* an O vacancy near the interface of amorphous SiO2 on amorphous InGaZnO4 (model 2), 3.2 Å into the amorphous InGaZnO4 from interface 1: HISS (remark: one site in one model; one charge is only metastable; the glass itself may hold the carrier; the defect moves or rebonds away from this site; a lower state of another sort isn't counted; an unsure charge correction; a lower structure may be missing; the same calculation in HSE06 missed its lab check) thermodynamic transition level ε(+2/+1) relative to the valence band maximum of amorphous InGaZnO₄ 4.03 eV
* low-cristobalite SiO₂(101) with surface Si–CH₃ species at an areal density of 4.9 nm⁻², surface C atom (bonded to 2 H and Si, and to C of the adsorbate; 0.5 Å below the adsorbate-free surface's top heavy atom) beside reacted CF2 (turned into CHF2 (with H from the slab, on C)), coverage 0.61 per nm²: HSE06 ΔSCF on r²SCAN+rVV10 geometries (remark: its lab check passed, but had no case like this; other products may be lower) binding energy Eb of the carbon 1s level with respect to the vacuum level of the surface without adsorbates (calibrated to one measured line) 289.60 eV
* amorphous In-Ga mixed oxide with a molar In-to-Ga ratio of 2:1, O atom (bonded to 2 In and 2 Ga; 3.32 Å from the defect) at interstitial H (charge -1; as H on metal; nearest metals In at 1.9 Å, In at 2.3 Å, Ga at 3.0 Å, Ga at 3.1 Å and In at 3.2 Å): LAK on r²SCAN geometries (remark: such values missed their lab check; a learned potential made the glass; usually not the lowest form at this charge) C_Q (e²qQ/h) of ¹⁷O -2.12 MHz
* bilayer of boron phosphide on WSSe (Se-W-S from the bottom) sliding from AbA Bc to AbA Ca stacking, sites lettered from the bottom, anions in capitals, strained to a common lattice: optB86b-vdW (remark: not checked against measurements) lattice parameter a 3.221 Å
* gaseous SiH3(NC4H8), name: (pyrrolidino)silane: G0W0@ωB97X-D3(BJ)//ωB97X-D3(BJ) binding energy of occupied level 13 counted down from the HOMO, degenerate levels counted once 18.1 eV, binding energy of occupied level 14 counted down from the HOMO, degenerate levels counted once 19.3 eV, binding energy of occupied level 15 counted down from the HOMO, degenerate levels counted once 19.8 eV
* an adlayer of NiCp on Al-terminated Ni2Al3(10-11), 1.21 nm² cell: rev-vdW-DF2 (remark: not checked against measurements; a forced packing, past saturation) mean energy of formation per adsorbate from Ni(s), CH₄(g) and H₂(g) at 5.0 per nm² 5.16 eV
* cubic Nb₃Al (space group Pm3̄n), unsupported (100) film with a thickness of 0.72 nm, made, 5 atomic layers, both faces Al/Nb-terminated: PBEsol + non-self-consistent spin-orbit coupling on rescaled r²SCAN geometries (remark: functionals differ widely on its moments) DOS at EF 1.05 states/(eV atom)
* bixbyite In₂O₃, Ru replacing In (Ru_In), S6-symmetric In site, charge +2, 3 unpaired electrons, no free-carrier scattering: PBEsol (partly with r²SCAN force constants) + T-matrix and Boltzmann transport (remark: the same calculation in r2SCAN missed its lab check on dopants that give free carriers; the defect's scattering is probably a little low; leaves out scattering by the defect's spin or reorientation; the change in the bonds probably reaches beyond the atoms calculated) defect concentration for a 10% reduction in lattice thermal conductivity at 300 K 1.3e+20 cm⁻³
* AlN, Be replacing Al neighboring Ge replacing Al (Be_Al–Ge_Al), in its lowest form at each charge: DFT-HSE06 (remark: the pair may not be bound; not checked against measurements) change in charged-state formation energy at EF = VBM, q = -2, hydrostatic ΔV/V = -1.5% 102 meV, change in charged-state formation energy at EF = VBM, q = -2, hydrostatic ΔV/V = +1.5% -110 meV, change in defect formation energy at -2% biaxial strain in the (001) plane for charge state -2, with the Fermi level at the VBM 249 meV, change in defect formation energy at +2% biaxial strain in the (001) plane for charge state -2, with the Fermi level at the VBM -369 meV, E_form(ε = -1%) − E_form(ε = 0), uniaxial σ ∥ [100], q = -2, EF = EV, lowest-energy orientation 57 meV, E_form(ε = +1%) − E_form(ε = 0), uniaxial σ ∥ [100], q = -2, EF = EV, lowest-energy orientation -67 meV
* the aqueous cleavage of the Si-Br bond of Si(SiH3)3-Br (a cluster model of silicon after a halogen's etch) by OH⁻, 6 further explicit waters, etchant at 1 mol/L, direct path with no adduct: LC-ωPBE-D3(BJ)/SMD//B3LYP-D4 (remark: this method missed its lab check; rough, as its top isn't a saddle) free energy of activation ΔG_act (25 °C, max. rise from reactants or any prior minimum) 32.3 kJ mol⁻¹, common logarithm of the transition-state theory (TST) rate per bond per second in 1 molar etchant at 25 °C 7.1
* (101̄0) surface of β-Si₃N₄ terminated by NH₂ (4.5 nm⁻²) and NH (4.5 nm⁻²), etch step (*N)SiF3 + HF(g) → *NH + SiF4(g) (HF breaking the last Si-N back bond, with a neighbouring group of the surface as the proton's relay; once the site has reacted with 2 HF; the site also has a dative bond to *NH2), 1.32 nm² cell: r²SCAN+rVV10 change in outward dipole moment per cell after the reaction step and removal of any gaseous product, relative to the surface before the step 0.22 e Å
* 4H-SiC (space group P63mc), Cl on C's site next to a vacancy of Si, on the hexagonal site of C and the quasi-cubic site of Si, net spin 1 μB at charge 0 and 0 μB at charge -1: DFT-r2SCAN total mass-weighted distortion ΔQ (0/-1) 0.75 amu^½ Å, maximum displacement of any atom between the q = 0 and q = -1 geometries 0.07 Å
* the reaction Ta(CH3)3Cl2* → Ta(CH3)3Cl* + Cl* on Al-terminated Al3Ta(110) precovered with 5.0 C2H5 per nm², 1.4 nm² cell: r²SCAN+rVV10//rev-vdW-DF2 (remark: the same calculation in rev-vdW-DF2 missed its lab check on clean surfaces' barriers; the barrier may be too high, as the path starts above the reactants' lowest state; the layer rearranges into a higher form than its reference, and a lower one may exist) intrinsic activation energy of the surface step, from the adsorbed reactant 1.08 eV, Ea,app (from the gas-phase reactant) 0.61 eV
* β-Ga2O3 (space group C2/m), interstitial H next to interstitial O, net spin 1 μB at charge 0 and 0 μB at charge -1, in a metastable form at charge -1: r²SCAN + one-dimensional multiphonon theory with HSE06 coupling (remark: one charge is never the lowest (negative U); the carrier changes its orbital on the way; the host also self-traps holes; from an extrapolated curve; other routes probably dominate; near or past the s-wave limit, so it only shows fast capture; such values missed their lab check badly, and real capture can be far faster) direct multiphonon-emission cross section for valence-band hole capture at 300 K, q = -1 3.1e-14 cm²
* Ta5N6 (space group P63/mcm), O trapped at a vacancy of N, O next to 5 Ta and 1 N: DFT-r2SCAN (remark: the real crystal is probably full of vacancies, unlike this ideal one) d_min(O-Ta) 2.21 Å, d_min(O-N) 2.66 Å, distance from O to the nearest ideal N lattice site (vacant) 0.04 Å
* Si, substitutional Zn neighboring Ni at an interstitial site (Zn_Si–Niᵢ), charge -1, spin 1/2, about Cs symmetry, nucleus: Si with 4 Si at 2.33 to 2.36 Å, 4.52 Å from the atom with the most spin, mean of 2 alike: DD-PBE0 on HSE06 geometries (remark: the isotropic part lacks core polarization) Si-29 contact hyperfine constant -25.4 MHz, b(²⁹Si) (A∥ = a + 2b) -3.70 MHz
* CuAl2 (space group I4/mcm), free-standing 0.99 nm thick (110) film, 9 atomic layers, both faces Al-terminated and cut 1.35 Å above the next Al layer, with 4.9 Cl atoms/nm² adsorbed in an ordered layer on the top face, 300 K, current along [1-1-1]: DFT-r2SCAN (remark: not checked against measurements) ballistic conductance per width G/W at -0.2 eV relative to the Fermi level 7.22 G₀/nm, ballistic conductance per width G/W at -0.1 eV relative to the Fermi level 7.24 G₀/nm, ballistic conductance per width G/W at +0.1 eV relative to the Fermi level 6.28 G₀/nm, ballistic conductance per width G/W at +0.2 eV relative to the Fermi level 5.97 G₀/nm
* O diffusion along the Σ13 (431)[-111] symmetric tilt grain boundary in fcc Cu: DFT-PBEsol (remark: the same calculation in r2SCAN missed its lab check) energy of substitutional O above the most favourable O configuration there 0.00 eV, interstitial O energy relative to the most stable O site there 0.14 eV
* Pb2ZrTiO6 (space group R3m), Fe on Ti's site: DFT-r2SCAN QTAIM charge of the Fe atom with the defect in the +1 charge state 1.98 e, QTAIM charge of the Fe atom with the defect in the -1 charge state 1.88 e, QTAIM charge of the Fe atom with the defect in the -2 charge state 1.53 e
* gas-phase dissociative electron attachment e⁻ + RhCp(PH3) → Rh(PH3)⁻ + Cp: CCSD(T)//ωB97X-D3(BJ) (remark: not checked against measurements; a ground state's spin is unsure) 0 K thermochemical threshold energy 2.71 eV
* gas-phase addition reaction of WOCl₄ with HCOOH giving W(HCOO)(OH)Cl₄: CCSD(T)//ωB97X-D3(BJ) (remark: not checked against measurements) heat of reaction ΔH at 298 K 46.6 kJ mol⁻¹
* GaN, Ag at an interstitial site (Agᵢ), charge +1, atom: Ga with 4 N at 1.86 to 2.11 Å, 1 Ag at 2.29 Å and 3 Ga at 2.58 to 2.68 Å, part of the defect: r²SCAN ΔSCF (remark: such values missed their lab check, which had only other elements) Ga 2p XPS chemical shift relative to the defect-free host 1.15 eV, Ga 2p BE shift due to initial-state effects, relative to the perfect lattice 1.34 eV, ΔEB(Ga 2p) due to final-state effects (vs. the pristine host) -0.19 eV
* atomic N adsorbed on fluorinated rutile GeO₂(110) with 5.6 terminal and 5.6 bridging F per nm², coverage 0.93 per nm²: r²SCAN+rVV10 (remark: at best metastable, as a reacted form is lower in r2SCAN+rVV10) adsorbate net charge from Bader analysis 0.01 e, change in vacuum level on adsorption -0.02 eV, size of the Hirshfeld-partitioned spin moment on the adsorbed species 2.94 μB
* the aqueous cleavage of the Si-Si bond of SiH(SiH3)2-SiH3 (a cluster model of silicon) by F⁻, 6 further explicit waters, etchant at 1 mol/L, direct path with no adduct: ωB97M-V/C-PCM//B3LYP-D4 (remark: this method missed its lab check; the change with temperature is unreliable) common logarithm of the transition-state theory (TST) rate per bond per second in 1 molar etchant at 80 °C -5.1
* Si₅₂N₅₆H₁₆ supercell representing Si-rich amorphous SiN:H with 13 at% H, one HF molecule, at one cell's lowest site, centred 2.29 Å from the nearest atom of the undisturbed glass, closest contact H to N 1.62 Å: r²SCAN on r²SCAN+rVV10 geometries (remark: not checked against measurements; the glass is a bond-switching model; for the intact gas, which may also react with the glass) solution energy (relative to the free gas, negative if bound) -0.62 eV
* the gas-phase insertion SiHCl3 + GeH2 → GeH2ClSiHCl2: PBE0-D3(BJ)//ωB97X-D3(BJ) heat of reaction ΔH at 298 K -159.4 kJ mol⁻¹
* Al(CH₃CH(CH₂)CH₃)Cl* → Al(CH₃CH(CH₂)CH₃)* + Cl* on the Al/Ru-terminated RuAl(110) surface: rev-vdW-DF2 (remark: this method missed its lab check) intrinsic activation energy of the surface step, from the adsorbed reactant 0.23 eV
* bare (101) surface of anatase TiO₂, reaction Sn(NMe2)4 → Sn(NMe2)3* + NMe2* (dissociative adsorption), 1.16 nm² cell: r²SCAN+rVV10 (remark: crowded by its periodic images) ΔE_ZPE for the forward barrier from the adsorbed state -0.01 eV, zero-point energy correction to the transition-state energy relative to the separated reactants 0.02 eV
* Cu grain-boundary diffusion in fcc Ir along the Σ5 (210)[001] symmetric tilt boundary: RPBE (remark: the same calculation in r2SCAN missed its lab check) energy of substitutional Cu above the most favourable Cu configuration there 0.00 eV, substitutional copper–iridium vacancy pair energy relative to the most stable copper state there 1.12 eV, interstitial or interstitialcy Cu defect energy, with the most stable Cu state there as zero 0.55 eV
* gaseous InBr2, name: indium dibromide: G0W0@ωB97X-D3(BJ)//ωB97X-D3(BJ) (remark: not checked against measurements) binding energy of occupied level 1 counted down from the HOMO, degenerate levels counted once 8.8 eV, binding energy of occupied level 2 counted down from the HOMO, degenerate levels counted once 10.7 eV, binding energy of occupied level 3 counted down from the HOMO, degenerate levels counted once 11.0 eV, binding energy of occupied level 4 counted down from the HOMO, degenerate levels counted once 11.2 eV, binding energy of occupied level 5 counted down from the HOMO, degenerate levels counted once 11.3 eV, binding energy of occupied level 6 counted down from the HOMO, degenerate levels counted once 12.0 eV
* pristine Al(111) slab, gain peak (mostly the C-C stretch of CH bonded to two C and Ru) in the infrared difference spectrum (after less before, reacting groups only, field normal to the surface, 20 cm-1 line width) of the step RuCp2 → Ru(C5H5)* + C5H5*, 1.1 nm² cell: r²SCAN+rVV10 (remark: not checked against measurements; the product may have lower forms) IR intensity gained per cell (single-line equivalent at equal height) 3.1 km/mol
* amorphous Ga-Zn oxide (Ga:Zn = 5:1), O atom (bonded to 3 Ga; 3.85 Å from the defect) at interstitial H (charge +1; as a hydroxyl; nearest metals Ga at 2.4 Å, Zn at 2.6 Å, Ga at 2.6 Å, Zn at 3.1 Å and Ga at 3.1 Å): HSE06 on r²SCAN geometries (remark: such values missed their lab check; a learned potential made the glass; includes a lasting rearrangement of the glass) C_Q (e²qQ/h) of ¹⁷O 5.36 MHz